Simulation summary

We ran HSE06 on Si4BiAs5 (space group Cm) and found that its calculated smallest direct band-gap energy Eg,dir is 1.81 eV. When TlAl(SO4)2 (space group P-3m1, trigonal) is calculated with r2SCAN, the calculated density is 4.06 g cm⁻³, the decomposition energy (negative if stable) is 36 meV per atom and the cohesion energy is 4.68 eV/atom. When LiCoBO3 (space group P-1, triclinic) is calculated with r2SCAN+U, the calculated density is 3.55 g cm⁻³ and the decomposition energy (negative if stable) is -1 meV per atom. When KLiSiF6 (space group P312, trigonal) is calculated with r2SCANh, the calculated smallest direct band-gap energy Eg,dir is 9.54 eV, the calculated density is 2.58 g cm⁻³ and the decomposition energy (negative if stable) is 8 meV per atom. When RbCo2F7 (space group P4/mbm, tetragonal) is calculated with r2SCAN, the ΔEf is -2.36 eV/atom. We ran r2SCAN+rVV10 on Sc2Sb (space group P4/nmm, tetragonal) and found that its calculated energy band gap is 0.00 eV. We ran HSE06 on RbHoS2 (space group R-3m, rhombohedral) (remark: 4f levels left out) and found that its calculated energy band gap is 3.13 eV. When Ni2PtZnAl2 (space group P-3m1, trigonal) (nonmagnetic calculation) is calculated with r2SCAN, the calculated density is 9.46 g cm⁻³, the cohesion energy is 4.59 eV/atom and the D(EF) is 0.45 per eV per atom. When Rb3CaY3Se7 (space group R3m) is calculated with r2SCAN+rVV10, the V/N is 29.8 Å³/atom. We ran the Bethe-Salpeter equation (on r2SCAN's bands, from HSE06's gap) on RaWO4 (space group I41/a) (gap: HSE06) and found that its energy of the lowest optically active exciton (with Eg from HSE06) is 4.53 eV. We ran r2SCAN+U on MnCr2O6 (space group P21/c, monoclinic) and found that its maximum atomic magnetic moment μ_max is 2.67 Bohr magnetons, its μ_0M_s is 0.96 T, its unsigned degree of spin polarisation at EF is 100 % and its energy of the lowest non-ferromagnetic order relative to the ferromagnetic state is 13 meV per magnetic atom. When LiTl3Br6 (space group P-3m1) is calculated with HSE06, the calculated smallest direct band-gap energy Eg,dir is 2.14 eV. We ran r2SCAN+U on NbVF7 (space group R3) and found that its calculated smallest direct band-gap energy Eg,dir is 1.07 eV. When EuAsO4 (space group I41/amd) is calculated with PBE, the B0 is 99 GPa. We ran r2SCAN on Na6Ru3O10 (space group C2, monoclinic) (remark: the magnetic order is undecided) and found that its total magnetic moment per atom is 0.00 μ_B/atom. When URhSi (space group Pnma, orthorhombic) is calculated with r2SCAN, the ΔEf is -0.80 eV/atom. When cubic Tl2SiF6 is calculated with HSE06, the calculated smallest direct band-gap energy Eg,dir is 6.25 eV, the calculated density is 5.66 g cm⁻³ and the decomposition energy (negative if stable) is -58 meV per atom. When it is measured, the density is 5.72 g/cm³. We ran PBE on VCrP (space group P4/nmm, tetragonal) and found that its ΔEf is -0.63 eV/atom. When Cr2VO6 (space group C2/m) is calculated with r2SCAN+U, the V/N is 9.7 Å³/atom. When K2NiF6 (space group Fm-3m, cubic) is calculated with r2SCAN, the calculated density is 3.21 g cm⁻³ and the cohesion energy is 3.79 eV/atom. We ran r2SCAN on Hg2AuGaO4 (space group P2/m) and found that its calculated density is 10.13 g cm⁻³, its decomposition energy (negative if stable) is 146 meV per atom, its cohesion energy is 3.05 eV/atom and its D(EF) is 0.055 per eV per atom. We ran r2SCAN on Cs2AgPtCl5 (space group P4/mmm) and found that its V/N is 30.1 Å³/atom. When NiS2 (space group R-3m) is calculated with r2SCAN, the ΔEf is -0.36 eV/atom. When NiS2 (Pa-3) is measured, the formation enthalpy is -140 kJ/mol, or -0.49 eV/atom (298 K). We ran r2SCAN on TaCo2B4 (space group P42/mmc) and found that its B0 is 315 GPa.